DFT results

When the reaction 15/2 Mo3Si(s) + Mo(N(CH3)2)4(g) → 3/2 Mo5Si3(s) + Si3N4(s) + 8 Mo2C(s) + 12 H2(g) is calculated with RPBE//rev-vdW-DF2 (remark: this method missed its lab check, putting depositions too far uphill), the ΔEel for the reaction is -2.05 eV, the reaction Gibbs energy at 200 °C with all gaseous species at partial pressures of 1 bar is -10.44 eV, the reaction Gibbs energy at 300 °C with all gaseous species at partial pressures of 1 bar is -11.64 eV and the reaction Gibbs energy at 400 °C with all gaseous species at partial pressures of 1 bar is -12.87 eV. When Ba-doped SrTiO₃ perovskite (3 Ba replacing Sr per 4 f.u.) (lowest arrangement found, (001) film at +2% biaxial strain, space group Pmm2) is calculated with DFT-LDA (remark: not checked against measurements; for one orientation of the dopants), the strain energy with respect to the stress-free structure is 28.6 meV per formula unit and the average in-plane stress σ_avg (> 0 for tension) is 3.8 GPa. When the reaction CH2CC* → CHCC* + H* on Al/Ir-terminated IrAl(110) is calculated with rev-vdW-DF2 (remark: not checked against measurements), the reaction energy E_rxn, non-interacting separate adsorbates is 0.58 eV. We ran PBEsol on HSE06 geometries on silicon substituting for zirconium (Si_Zr) in monoclinic ZrO₂ (P2₁/c) (charge +1, spin 1/2, about C1 symmetry, nucleus: Si with 4 O at 1.62 to 1.70 Å, part of the defect, 3.35 Å from the atom with the most spin) (remark: the isotropic part lacks core polarization) and found that its A_iso(²⁹Si) is 1.25 MHz and its ²⁹Si anisotropic hyperfine parameter b (with A∥ = a + 2b) is -0.35 MHz. When wurtzite GaN with Zn on 8.33% of the cation sites and Sn on 8.33% of the cation sites (stress-free, one quasi-random Ga40Zn4Sn4N48 cell) is calculated with HSE06 hybrid DFT (remark: the same calculation in r2SCAN+rVV10 missed its lab check), the electronic dielectric constant in the basal plane is 5.30 and the high-frequency dielectric constant parallel to the c axis is 5.48. When AlN (wurtzite), Mg content 8.33% and Zr content 8.33% of cation sites ((0001) film, +3% epitaxial strain, one Al₄₀Mg₄Zr₄N₄₈ SQS supercell) is calculated with r²SCAN+rVV10, the N effective coordination number is 3.9 and the mean bond distance of N to its bonded neighbours is 1.941 Å. When AlH adsorbed on Ir(111) is calculated with r²SCAN+rVV10//rev-vdW-DF2 (remark: the same calculation in rev-vdW-DF2 missed its lab check), the E_form (ref. Al(s), H₂(g)) is -1.85 eV. We ran RPBE//r²SCAN+rVV10 on the etch step *Ru + *OH + HBr(g) → *Ru-Br + H2O(g) (HBr turning OH into H2O; once the site has reacted with 1 HBr) on Ru(0001), with a quarter layer of O in hcp hollows (2×2) (1.01 nm² surface cell) (remark: not checked against measurements; a barrierless path may exist; a higher saddle may lie on the way; a lower path may exist; the reference surface relaxed to a lower form; the saddle covers only a later part of the step; the saddle may be that of another motion) and found that its ETS − EIS is 0.02 eV and its ETS − E_separated reactants is -0.77 eV. When a substitutional Br impurity at the As site in InAs (indium(III) arsenide) (using elemental reference phases for the atomic chemical potentials) is calculated with rev-vdW-DF2 with HSE06 band edges (remark: not checked against measurements), the formation energy (EF = Eg/2) is -0.40 eV and the lowest-formation-energy charge state at midgap is 2 e. We ran transition-state theory on r²SCAN+rVV10 on the reaction HfCp(NMe2)3 → C11H22HfN3* + H* (by C-H scission; HfCp(NMe2)3 = (cyclopentadienyl)tris(dimethylamido)hafnium) at a full inhibitor layer of butylamine (bound by BuNH2 → C4H10N* + ½ H2; 6.1 per nm²) on bare (110) face of tungsten (1.48 nm² surface unit cell, gas-phase pressure of 10 Pa) (remark: not checked against measurements; from a constrained structure, not a true saddle; the inhibitors move aside, over an unknown barrier; with estimated vibrations) and found that its Arrhenius activation energy for reaction from the adsorbed state (250 °C) is 7.55 eV, its log10 of the forward prefactor in s⁻¹ at 250 °C, with the adsorbed state as the initial state is 8.2, its lg(k/s⁻¹) for the reaction starting from the adsorbed state, 250 °C is -64.5 and its log10 of the reactive uptake coefficient at 250 °C is -78.7. We ran scalar-relativistic r²SCAN on an isolated B⁰–Ne⁰ atom pair (minimum-energy electronic state among those found) and found that its E_HOMO at R = 2 Å is -4.28 eV, its E_HOMO at R = 2.2 Å is -4.38 eV, its E_HOMO at R = 2.4 Å is -4.46 eV and its E_HOMO at R = 2.6 Å is -4.51 eV. We ran r²SCAN+rVV10 on one sodium atom on an unsupported, defect-free monolayer of GaSe (at the top of the penetration barrier) and found that its distance from the sheet's mid-plane is 1.80 Å, its Bader charge of Na is 0.82 e, its Hirshfeld atomic spin moment, Na is 0.03 μB, its net spin magnetization is 1 μB, its minimum Na–Se distance is 2.52 Å and its minimum Na–Ga distance is 2.62 Å. We ran r²SCAN + T-matrix and Boltzmann transport on As on Al's site in alpha-Al2O3 (R-3c) (neutral, 1e20 defects/cm³, averaged over directions) (remark: this method missed its lab check) and found that its κL at 200 K is 48.6 W/m-K, its κL at 400 K is 21.9 W/m-K and its κL at 600 K is 14.9 W/m-K. When Cl substituting for Co at the coincidence interface of Si-terminated CoSi2(111) with N-terminated wurtzite AlN(000-1) (substituting for Co 1.1 Å from the interface plane, one solute atom per 1.10 nm², matched at 9:13 surface cells, rotated by 13.9°, AlN strained by 0.7% and 0.7%) is calculated with r2SCAN meta-GGA (remark: not checked against measurements; an idealized interface, with no sites tried inside the AlN), the energy of the segregated solute minus that of the solute on a substitutional site in bulk CoSi₂ is -1.08 eV. We ran rev-vdW-DF2 on SiN(CH₃)₂ on Si-terminated CoSi₂(111) and found that its shortest adsorbate-surface Si-Si bond length is 2.45 Å, its smallest bond length between Si of the adsorbate and Co of the surface is 2.47 Å, its length of the C–N bond in the adsorbed state is 1.46 Å and its length of the N–Si bond in the adsorbed state is 1.73 Å. We ran binary-encounter-Bethe (BEB) theory on Hartree-Fock orbitals with an ωB97M-V threshold on gaseous As2H4 (name: diarsane) (remark: not checked against measurements) and found that its ionization rate constant Kiz for Maxwellian electrons at Te = 2 eV is 4.8e-16 m³/s, its ionization rate constant Kiz for Maxwellian electrons at Te = 3 eV is 3.4e-15 m³/s, its ionization rate constant Kiz for Maxwellian electrons at Te = 5 eV is 1.9e-14 m³/s and its ionization rate constant Kiz for Maxwellian electrons at Te = 10 eV is 8.5e-14 m³/s. When the gas-phase dissociative electron attachment e⁻ + GeCl2(OiPr) → GeCl2 + OiPr⁻ is calculated with B2GP-PLYP-D3(BJ)//ωB97X-D3(BJ) (remark: not checked against measurements), the thermodynamic threshold energy at 0 K is 0.10 eV. We ran r2SCAN meta-GGA on an iron interstitial defect (Feᵢ) in beta-Ga₂O₃ (lowest-energy structure on the migration pathway) (remark: a rival form or path lies close; the supercell may bias an open shell's anisotropy; not checked against measurements) and found that its lowest principal value of the defect elastic dipole, q = +2, Fermi energy at the valence-band maximum (expansion positive) is 12.3 eV, its intermediate principal value of the elastic dipole tensor (positive = expansive) for charge state +2, Fermi level at the VBM is 19.0 eV and its largest principal elastic dipole component, q = +2, Fermi level referenced to and set at the VBM (positive sign for lattice dilation) is 23.0 eV. When gaseous Se(NHMe)2⁻ (doublet, in loosely held pieces, anion of: bis(methylamido)selenium) is calculated with ωB97X-D3(BJ) (remark: the ion is at best metastable), the minimum Se-N distance is 1.926 Å. We ran transition-state theory on optB88-vdW//r²SCAN+rVV10 on the reaction CoCp(CO)2 → Co(C5H5)(CO)* + CO (CoCp(CO)2 = dicarbonyl(cyclopentadienyl)cobalt) on Cu₂O(100) with a bridging OH density of 5.6 nm⁻², as a model of the native oxide on Cu (1.43 nm² surface unit cell, gas-phase pressure of 10 Pa) (remark: r2SCAN+rVV10 missed its lab check on sticking probabilities; a structure isn't fully relaxed) and found that its common logarithm of the net per-site reaction rate in s⁻¹ at 150 °C, competition from other reactions ignored is -8.5, its common logarithm of the net per-site reaction rate in s⁻¹ at 250 °C, competition from other reactions ignored is -6.5, its common logarithm of the net per-site reaction rate in s⁻¹ at 350 °C, competition from other reactions ignored is -5.2 and its common logarithm of the net per-site reaction rate in s⁻¹ at 450 °C, competition from other reactions ignored is -4.3. When nitrogen substituting for sulfur (N_S) in zinc-blende ZnS (minimum-energy configuration at every charge state) is calculated with DD-r²SCAN (remark: not checked against measurements), the relaxation volume ΔV_rel of the 0 charge state is -8.6 Å³, the dE_f/dε for biaxial strain in the (001) plane, tension positive, q = 0 is 34 meV/%, the minimum ∂E_form/∂ε over orientations, uniaxial tension along [110] with lateral relaxation, charge state 0 is 11 meV/% and the maximum ∂E_form/∂ε over orientations, uniaxial tension along [110] with lateral relaxation, charge state 0 is 24 meV/%. We ran HSE06 on r²SCAN geometries on an O atom (bonded to 2 In, 1 Ga and 1 Zn; 2.76 Å from the defect) at an O vacancy (charge 0; the missing O was bonded to 2 Ga and 1 Zn; nearest metals Ga at 1.4 Å, Ga at 1.7 Å, Zn at 2.0 Å, Zn at 3.0 Å and In at 3.2 Å) in amorphous In-Ga-Zn-O (In:Ga:Zn = 2:1:2) (remark: such values missed their lab check; a learned potential made the glass) and found that its ¹⁷O quadrupole coupling C_Q (eQV_zz/h) is -2.79 MHz. We ran r2SCAN meta-GGA on an O atom (bonded to 3 In and 1 Zn; 2.78 Å from the defect) at interstitial H (charge +1; as a hydroxyl; nearest metals In at 2.5 Å, Zn at 2.5 Å, Zn at 2.7 Å, Zn at 2.7 Å and In at 2.7 Å) in melt-quenched amorphous InGaZnO₄ (quench rate 270 K/ps) (remark: not checked against measurements; a learned potential made the glass; without the cell's charged background, about 0.2 eV higher per unit of positive charge; with the core hole its sign may differ) and found that its initial-state O 1s core-level binding energy shift relative to the O average in the defect-free film is -0.07 eV and its change in the atom's initial-state O 1s binding energy on introducing the defect is 0.20 eV. When wurtzite BeO (P63mc) is calculated with HSE06 (as a correction to r²SCAN forces), the unit-cell edge length a is 2.684 Å and the lattice constant c is 4.360 Å. In experiments on it, a = 2.68, c = 4.36 Å (bromellite, single crystal, X-ray diffraction). When a C atom (bonded to 3 H and N; C-N 1.50 Å; one of 4 alike) of intact adsorbed SiH(NMe2)3 on AlN(101̄0) (clean surface) (adsorption density 1.08 nm⁻²) is calculated with HSE06 ΔSCF on r²SCAN+rVV10 geometries (remark: not checked against measurements; at best metastable, as a reacted form is lower), the C 1s CLS (ref.: C bonded to 3 H and N in SiH(NMe2)3 gas) is 0.33 eV. We ran ωB97M-V//ωB97X-D3(BJ) on the vapor-phase elimination of atomic F from PdF₂ to give PdF (remark: not checked against measurements; a ground state's spin is unsure) and found that its bond cleavage energy at 0 K is 2.94 eV. When the gas-phase ion-pair formation e⁻ + InMe2(NCO) → InMe2⁺ + NCO⁻ + e⁻ is calculated with ωB97M-V//ωB97X-D3(BJ) (remark: not checked against measurements), the thermodynamic threshold energy at 0 K is 6.51 eV. When Os₂Al₃ (I4/mmm) (Al excess of 0.2 at.%) is calculated with r²SCAN + dilute-defect thermodynamics (remark: this method missed its lab check on diffusion in compounds; uses lower magnetic states in which it wasn't relaxed), the Q_eff(V_Al, ⟂ c, 300 °C) = E_f + Em is 4.06 eV, the total effective activation energy Q for diffusion perpendicular to the c axis by the Al antisite/vacancy defect pair at 300 °C, sum of formation and migration terms is 3.02 eV, the total effective activation energy Q for diffusion perpendicular to the c axis by the Os antisite/vacancy defect pair at 300 °C, sum of formation and migration terms is 6.78 eV and the in-plane (basal) effective diffusion activation energy for interstitial Al at 300 °C, sum of formation and migration energies is 4.73 eV. We ran RPBE-D3//r²SCAN+rVV10 on BuOH adsorbed on bare monoclinic WO3(001) (coverage 0.92 × 10¹⁴ cm⁻², molecular state) and found that its Ead (negative values indicate attraction to the surface) is -1.09 eV. We ran PBE0-D3(BJ)//ωB97X-D3(BJ) on the gas-phase atomization of MoH to Mo + H (remark: not checked against measurements) and found that its bond cleavage energy at 0 K is 2.26 eV. We ran r²SCAN+rVV10 on a rearranged form of hydroxylated hexagonal La2O3(0001), with OH, after adsorbing 3.3 HF per nm² (1.20 nm² cell) (remark: a rebuilt layer, which a real surface needn't reach) and found that its initial mean Bader charge of surface O later bonded to 1 added H is -1.38 e, its q_O from Bader analysis, averaged over surface O with 1 bonded added H, after modification is -1.35 e, its average backbond length to La before the modification for surface O bound to 1 of the added H (intact backbonds only) is 2.578 Å and its mean O–La back-bond length after modification, intact back bonds of surface O bonded to 1 added H is 2.641 Å. When the Al site occupied by La in a stack of amorphous Al₂O₃ between two W(110) contacts with an extra 6.2 O per nm² (2.9 Å off the electrode's outermost plane at interface 1, site: 4 O, 8.8×10¹³ per cm²) is calculated with DFT (PBEsol) (remark: one site in one model; includes a wider rearrangement of the stack; not checked against measurements), the formation energy at the electrode's Fermi level (against double hcp La and fcc Al) is -0.09 eV.